VO (Pmmn), (010) surface | r2SCAN meta-GGA | surface energy γ 1.41 J/m^2
brownmillerite Sr2Fe2O5(310) surface (Ima2) | r2SCAN meta-GGA (remark: may be polar) | surface energy γ 1.15 J/m^2
tetragonal KZn2Sb2(105) surface (I4/mmm) | r2SCAN meta-GGA | surface energy γ 0.35 J/m^2
cubic Sc4Rh3Ir(211) surface (Im-3m) | r2SCAN meta-GGA | surface energy γ 2.04 J/m^2
orthorhombic ZnSiS3(010) surface (C2221) | r2SCAN+rVV10 | surface energy γ 0.44 J/m^2
hexagonal Ni4SiB(10-11) surface (P-6), treated as non-magnetic | r2SCAN meta-GGA | surface energy γ 2.14 J/m^2
monoclinic Cu2Ga4Te7(421) surface (C2) | r2SCAN+rVV10 | surface energy γ 0.53 J/m^2
cubic BaPbTiNbO6(110) surface (F-43m) | r2SCAN meta-GGA | surface energy γ 1.16 J/m^2
trigonal MgTiAs2O6(11-20) surface (P3m1) | r2SCAN meta-GGA | surface energy γ 0.51 J/m^2
orthorhombic HgS(100) surface (Pnma) | r2SCAN+D4 | surface energy γ 0.23 J/m^2
orthorhombic ZnAlON(110) surface (Pna21) | r2SCAN meta-GGA | surface energy γ 1.39 J/m^2
tetragonal Co2Pt3(001) surface (I4/mmm) | r2SCAN meta-GGA | surface energy γ 1.64 J/m^2
orthorhombic MgGa2SiAs4(021) surface (P2221) | r2SCAN+rVV10 (remark: may be polar) | surface energy γ 0.86 J/m^2
tetragonal Mg3InGaSn3Sb8(110) surface (P-4) | r2SCAN meta-GGA | surface energy γ 0.49 J/m^2
tetragonal Mg2CdAs2(100) surface (I41/acd) | r2SCAN meta-GGA | surface energy γ 0.70 J/m^2
chalcopyrite AgInS2(110) surface (I-42d) | r2SCAN+rVV10 | surface energy γ 0.56 J/m^2
monoclinic Sc6O4Se5(100) surface (C2/m) | r2SCAN+rVV10 | surface energy γ 0.58 J/m^2
ScZrTi (P-6m2), (11-20) surface | r2SCAN+rVV10 | surface energy γ 1.78 J/m^2
pyrite-type MnS2(201) surface | r2SCAN meta-GGA | surface energy γ 0.59 J/m^2
cubic BN(331) surface | DFT-LDA (remark: may be polar) | surface energy γ 4.47 J/m^2
tetragonal Ba2Pd(101) surface (I41/amd) | r2SCAN meta-GGA | surface energy γ 0.38 J/m^2
tetragonal AgCl2(112) surface (I41/amd) | r2SCAN+rVV10 | surface energy γ 0.29 J/m^2
orthorhombic Sr2HfO4(010) surface (Pbca) | r2SCAN meta-GGA | surface energy γ 1.08 J/m^2
NaYB8 (Cmmm), (100) surface | r2SCAN meta-GGA | surface energy γ 1.81 J/m^2